Crystal	Symmetry	Case	Theory	Remark	Result	experiment
orthorhombic Te(100)	Cmmm	4.5 Å thick film	DFT (PBEsol)	-	work function 4.35 eV	Te (amorphous): work function 4.95 eV
YIrC2	Amm2	(010) surface, 11.6 Å film	DFT (PBE)	-	mean nearest-neighbor separation 1.850 Å; distance between the top and bottom atomic planes of the slab 10.51 Å; shortest interatomic distance 1.307 Å	-
trigonal MgHgZnTe3(11-20)	P3m1	4.5 Å thick film	DFT (PBE)	-	theoretical band-gap energy 2.41 eV	-
α-PtO2	P-3m1	sheet, 1 monolayer	r2SCAN+D3(BJ)	-	cleavage energy 0.46 J/m2	-
orthorhombic LiB2C4	Cmmm	neutral vacancy on the B sublattice (V(B)), 28 atoms per supercell	DFT (PBE)	-	density of states N(E) averaged over approximately EF ± 0.4 eV 0.117 states/eV per atom	-
orthorhombic Pb3SSe2(010)	Immm	9.1 Å thick film	r2SCAN meta-GGA	-	conduction band minimum below the vacuum level 3.49 eV	-
NbNiAl2	I-4m2	-	DFT (PBEsol)	-	V/N 14.4 Å³ per atom	-
trigonal Ge2SbInS5	P3m1	-	r2SCAN+SOC	doubtful: it includes the strain energy of another functional's geometry	formation energy from the elements -0.33 eV atom⁻¹	-
YScInN3	P2/m	-	MACE-MPA-0 (machine-learned potential)	-	V/N 13.2 Å³ per atom	-
trigonal CdHg2STe2(11-20)	P3m1	6.8 Å thick film	DFT (PBE)	-	ionization energy 5.26 eV	-
HfZrO3Te	-	neutral vacancy on the O sublattice (V(O)) (site 3 of 3) in a sheet, 24 atoms per supercell	HSE06@PBE	doubtful	theoretical width of the largest electronic gap close to EF 1.164 eV	-
monoclinic Fe2PAsSe6	Cm	sheet, 2 monolayers	rev-vdW-DF2	doubtful	work function 5.25 eV	-
orthorhombic Sr2Fe4P3Br3	Amm2	-	DFT (PBEsol)	-	net spin moment 0.82 μ_B/atom	-
tetragonal NbW4	I4/mmm	-	PET-OMAD-S (machine-learned potential)	-	G_Hill 103.2 GPa; E_VRH 273.6 GPa; second-order elastic constant C11 399.2 GPa; second-order elastic constant C12 195.3 GPa; second-order elastic constant C13 191.8 GPa; second-order elastic constant C33 391.6 GPa	-
cubic NiSi2	Fm-3m	-	DFT (PBE)	-	unit cell dimension a 5.443 Å; density ρ 4.730 g/cm³; mean nearest-neighbor separation 2.357 Å; mean bond length at the Ni site for 8-fold coordination 2.357 Å	a = 5.395 Å (fluorite), density 4.83 g/cm³ (cubic, 298 K)
NiCr2Te4	C2/m	(001) surface, 11.9 Å film	WC	-	work function 4.58 eV	-